crystal & case & method & remark & result \\
\hline
methyl-terminated amorphous SiO$_{2}$ with residual OH (2.8 Si-CH$_{3}$ and 1.4 OH per nm²), a model of SiOCH & reaction Ru(tmm)(CO)3 → Ru(tmm)(CO)2* + CO (Ru(tmm)(CO)3 = tricarbonyl(trimethylenemethane)ruthenium) at a full inhibitor layer of methanesulfonic acid (bound by MeSO3H + OH* → CH3SO3* + H2O; 0.7 per nm²), 1.45 nm² cell & optB88-vdW//r²SCAN+rVV10 & not checked against measurements; one patch of a glass that a learned potential made; the slab may have a lower form & transition-state energy (relative to the separated reactants) 1.09 eV; activation barrier (from the adsorbed state) 1.73 eV; shift of the transition-state energy by the inhibitor (inhibited less uninhibited surface, each at its best site) 0.14 eV; reaction energy (from the separated reactants to the adsorbed products) 0.87 eV; reaction energy (from the separated reactants to the separated products) 1.18 eV \\
bare W(110) & reaction MoCl5 → MoCl4* + Cl* at a full inhibitor layer of trimethoxy(propyl)silane (bound by Si(nPr)(OMe)3 → SiC5H13O2* + CH2O* + ½ H2; 2.0 per nm²), 1.48 nm² cell & optB88-vdW//r²SCAN+rVV10 & not checked against measurements; an unconfirmed saddle; the reference layer relaxed to a lower form & transition-state energy (relative to the separated reactants) -1.65 eV; activation barrier (from the adsorbed state) 0.84 eV; shift of the transition-state energy by the inhibitor (inhibited less uninhibited surface, each at its best site) 4.35 eV \\
a-Si$_{3}$N$_{4}$ with 4.3 NH$_{2}$/nm² and 4.3 NH/nm² & reaction Ru(chd)(CO)3 → RuC9H8O3(NH2)* (in which the surface's Si-N bond parts, with what it took from the surface in brackets; Ru(chd)(CO)3 = tricarbonyl(1,3-cyclohexadiene)ruthenium) at a full inhibitor layer of acetylacetone (enol) (bound by Hacac + NH2* → C5H7O2* + NH3; 3.4 per nm²), 1.16 nm² cell & optB88-vdW//r²SCAN+rVV10 & not checked against measurements; from a constrained structure, not a true saddle; its edge-sharing tetrahedra may be unusually reactive; one patch of a glass that a learned potential made; the slab has a lower form & transition-state energy (relative to the separated reactants) 3.72 eV; activation barrier (from the adsorbed state) 4.51 eV; shift of the transition-state energy by the inhibitor (inhibited less uninhibited surface, each at its best site) 2.93 eV \\
Ru (0001), bare & reaction HfCl4 → HfCl3* + Cl* at a full inhibitor layer of pyridine (bound by pyridine → pyridine*; 2.5 per nm²), less one molecule per cell,, 1.57 nm² cell & optB88-vdW//r²SCAN+rVV10 & not checked against measurements; an unconfirmed saddle; the inhibitors move aside, over an unknown barrier & transition-state energy (relative to the separated reactants) -1.89 eV; activation barrier (from the adsorbed state) 0.81 eV; shift of the transition-state energy by the inhibitor (inhibited less uninhibited surface, each at its best site) 0.36 eV \\